Computed values

rev-vdW-DF2 predicts that the reaction Rh(cod)(Cp)* → Rh(cyclo[CCHCHCHCH])(cod)* + H* on Rh(100) (cod: 1,5-cyclooctadiene) (remark: this method missed its lab check) has an activation barrier relative to the adsorbed reactant of 0.73 eV and a transition-state energy referenced to the vapor-phase reactant of -1.25 eV.
HSE06-D3(BJ)//r2SCAN+rVV10 with a ωB97M-V cluster correction gives the reaction CoCp(CO)2 → Co(C5H5)(CO)* + CO (neutral ligand's displacement) on β-Si₃N₄(0001) bearing 6.0 NH₂ groups and 6.0 NH groups per nm² (1.50 nm² slab cell) (remark: not checked against measurements; a spin crossing wasn't calculated) an effective energy barrier including the desorption step (largest climb from any state to any later state) of 0.92 eV.